Simulation summary

With SevenNet-l3i5 (machine-learned potential), we obtain for monoclinic C<sub>6</sub>Si<sub>5</sub>Sn (Cm) an E<sub>form</sub> of -0.05 eV/atom.
With PBE, we obtain for tetragonal BaIn<sub>2</sub> (P4/nmm) (remark: doubtful: it includes the strain energy of another functional's geometry) an E<sub>form</sub> of -0.45 eV/atom.
With SCAN, we obtain for cubic CdNi<sub>2</sub>Ru (Fm-3m) (remark: doubtful) an E<sub>form</sub> of 0.32 eV/atom.
With LDA, we obtain for Ta2O5 (Cmmm) (started as Cmmm) an E<sub>form</sub> of -3.19 eV/atom. When Ta2O5 (phase not stated) is measured, the formation enthalpy is -2100 kJ/mol (298 K).
Calculations on TlPbI2Br (Pmmm) with PBEsol yield an E<sub>form</sub> of -0.74 eV/atom.
Calculations on rhombohedral C<sub>4</sub>Hf<sub>3</sub>NZr<sub>2</sub> (R3m) with PBEsol yield an E<sub>form</sub> of -1.21 eV/atom.
Calculations on LaSbN2Cl2 (Pmm2) with PET-OMat-S (machine-learned potential) (remark: doubtful: it includes the strain energy of another functional's geometry) yield an E<sub>form</sub> of -0.75 eV/atom.
With PBE+U, we obtain for rhombohedral MgNi<sub>3</sub>O<sub>8</sub>Zn<sub>3</sub> (R-3m) an E<sub>form</sub> of -1.48 eV/atom.
With PBEsol, we obtain for In7P5As2 (C2) (C2 order with 48% unlike pairs) an E<sub>form</sub> of -0.20 eV/atom.
With PBEsol, we obtain for cubic CoTi<sub>2</sub> (Fm-3m) an E<sub>form</sub> of -0.04 eV/atom.
With SevenNet-l3i5 (machine-learned potential), we obtain for trigonal CGePbSn (P3m1) an E<sub>form</sub> of 0.71 eV/atom.
Calculations on monoclinic Mg<sub>2</sub>STe<sub>3</sub>Zn<sub>2</sub> (Pm) with PET-OMAD-S (machine-learned potential) yield an E<sub>form</sub> of -0.64 eV/atom.
With PBEsol, we obtain for C14 TiCr2 (P63/mmc) an E<sub>form</sub> of -0.10 eV/atom.
With MACE-MPA-0 (machine-learned potential), we obtain for rhombohedral GeN<sub>2</sub>Zr (R-3m) an E<sub>form</sub> of -0.48 eV/atom.
Calculations on trigonal AlGa<sub>3</sub>P<sub>2</sub>Sb<sub>2</sub> (P3m1) with PET-MAD-S 1.6 (machine-learned potential) yield an E<sub>form</sub> of -0.34 eV/atom.
Calculations on monoclinic Fe<sub>3</sub>IrNiPt<sub>3</sub> (P2/m) with LDA (remark: doubtful: it includes the strain energy of another functional's geometry) yield an E<sub>form</sub> of -0.05 eV/atom.